Task: estimate the r2SCAN+U+rVV10 result for Na5CrCl8 (space group Cmmm).
Answer: electron mass (along a) 12 m_e, electron mass (along b) 19 m_e and electron mass (along c) 23 m_e

Q: What does r2SCAN+rVV10 give for Cs5Nb2S4Br9 (space group Immm)?
A: The electron mass (along a) is 1.9 m_e.

Q: What does r2SCAN+rVV10 give for EuBr2 (space group P4/n)?
A: The electron mass (in the ab plane) is 0.86 m_e and the electron mass (along c) is 0.77 m_e.

Task: estimate the r2SCAN+U result for FeGaSbO6 (space group C2/c).
Answer: electron mass (along [101]) 0.54 m_e, electron mass (along b) 4.0 m_e and electron mass (at 26° from [10−1]) 9.2 m_e

Q: What does r2SCAN+U give for SrLaMnTiO6 (space group Pc)?
A: The electron mass (along b) is 0.96 m_e, the electron mass (at 4° from a) is 0.99 m_e and the electron mass (at 4° from the normal to the ab plane) is 1.3 m_e.

Task: estimate the DFT (r2SCAN) result for Ce6TiSi2S14 (space group P3).
Answer: electron mass (in the ab plane) 4.1 m_e and electron mass (along c) 2.7 m_e

Q: What does r2SCAN+U give for K3V2Br2F5 (space group I4/mmm)?
A: The electron mass (in the ab plane) is 0.87 m_e and the electron mass (along c) is 14 m_e.

Q: What does r2SCAN+rVV10 give for LaMg3As3 (space group R-3)?
A: The electron mass (in the ab plane) is 0.40 m_e and the electron mass (along c) is 3.9 m_e.

Task: estimate the r2SCAN+rVV10 result for Pd4Te3Br4 (space group P-1).
Answer: electron mass (at 6° from a) 0.25 m_e, electron mass (at 9° from the normal to the ab plane) 4.5 m_e and electron mass (at 10° from b) 12 m_e

Q: What does r2SCAN+rVV10 give for Cs2BaPb2S4 (space group C2/m)?
A: The electron mass (along b) is 0.21 m_e, the electron mass (at 8° from the normal to the ab plane) is 0.81 m_e and the electron mass (at 8° from a) is 3.2 m_e.

Q: What does r2SCAN+rVV10 give for Mg2BiBr (space group Cmcm)?
A: The electron mass (along a) is 0.091 m_e, the electron mass (along c) is 0.23 m_e and the electron mass (along b) is 0.24 m_e.

Q: What does r2SCAN+rVV10 give for Pa(HPO3)2 (space group P-3m1)?
A: The electron mass (in the ab plane) is 3.7 m_e.

Task: estimate the DFT (r2SCAN) result for Na6PtF12 (space group P-1).
Answer: electron mass (at 8° from [011]) 46 m_e

Q: What does r2SCAN+U give for Na2CaVCl6 (space group R3)?
A: The electron mass (in the ab plane) is 5.4 m_e and the electron mass (along c) is 4.9 m_e.

Task: estimate the r2SCAN+U result for MgInMoO4 (space group Imma).
Answer: electron mass (along a) 0.35 m_e, electron mass (along c) 0.36 m_e and electron mass (along b) 0.37 m_e

Q: What does r2SCAN+rVV10 give for Rb2K2ZnBi2 (space group R-3m)?
A: The electron mass (in the ab plane) is 0.24 m_e and the electron mass (along c) is 0.19 m_e.

Q: What does DFT (r2SCAN) give for AgMnZrS4 (space group Imma)?
A: The electron mass (along a) is 0.78 m_e, the electron mass (along c) is 0.84 m_e and the electron mass (along b) is 2.0 m_e.

Task: estimate the r2SCAN+rVV10 result for Bi3CmS6 (space group P21/m).
Answer: electron mass (along b) 0.46 m_e, electron mass (normal to the ab plane) 0.75 m_e and electron mass (along a) 2.1 m_e

Task: estimate the r2SCAN+rVV10 result for alpha-ZrNI.
Answer: electron mass (along b) 0.31 m_e and electron mass (along a) 0.32 m_e

Q: What does DFT (r2SCAN) give for Li3TaO4 (space group C2/m)?
A: The electron mass (along b) is 0.45 m_e, the electron mass (at 5° from a) is 1.8 m_e and the electron mass (at 5° from the normal to the ab plane) is 20 m_e.

Q: What does r2SCAN+rVV10 give for K2CeAu2Se4 (space group C2/m)?
A: The electron mass (along b) is 7.0 m_e.

Q: What does DFT (r2SCAN) give for MgP2 (space group P43212)?
A: The electron mass (in the ab plane) is 1.1 m_e and the electron mass (along c) is 0.85 m_e.

Task: estimate the r2SCAN+rVV10 result for Rb4PdP2S8 (space group P-1).
Answer: electron mass (at 2° from [10−1]) 1.4 m_e and electron mass (at 21° from [101]) 20 m_e

Task: estimate the r2SCAN+rVV10 result for BiAlS3 (space group Ama2).
Answer: electron mass (along b) 0.31 m_e, electron mass (along a) 0.62 m_e and electron mass (along c) 1.0 m_e